Simulation summary

Compound & Space group & Method & ΔHf [eV per atom] \\
\hline
tetragonal FeIr2W & I4/mmm, #139 & PET-OMat-S (machine-learned potential) & -0.22 \\